First-principles data

DFT-r2SCAN run on La6CO5 (C2/m), neutral O interstitial, 36-atom cell, from the pure elements (remark: doubtful) finished: defect formation energy = -4.14 eV
DFT-PBEsol run on ZrRuFeSn (No. 216), neutral Fe antisite on the Sn site, 32-atom cell, chemical potentials of the pure elements finished: defect formation energy = 1.95 eV
DFT-HSE06 run on MgCd3Hg3Te7 (No. 8), neutral Te antisite on the Hg site (site 3 of 3), 42-atom cell, chemical potentials of the pure elements (remark: doubtful: it includes the strain energy of another functional's geometry) finished: defect formation energy = 1.97 eV
DFT-r2SCAN run on NiPtBi2O8 (No. 10), neutral Ni antisite on the Bi site, 24-atom cell, chemical potentials of the pure elements finished: defect formation energy = 2.25 eV
DFT-r2SCAN run on W2Ir3Zn (P4/mmm), neutral W-on-Zn antisite, 24-atom cell, from the pure elements (remark: doubtful) finished: defect formation energy = 0.84 eV
DFT-r2SCAN run on Ba2CaAu (No. 123), neutral native Ca interstitial, 32-atom cell, chemical potentials of the pure elements finished: defect formation energy = 1.51 eV
optB86b-vdW run on Cs2BrClF2 (I4mm), neutral Br vacancy, 30-atom cell, from the pure elements (remark: doubtful: it includes the strain energy of another functional's geometry) finished: defect formation energy = 1.66 eV
SCAN run on ordered Ge0.4Si0.6 (No. 8), neutral vacant Ge site (site 3 of 4), Ge-rich environment, 30 atoms per supercell (remark: doubtful: it includes the strain energy of another functional's geometry) finished: defect formation energy = 3.85 eV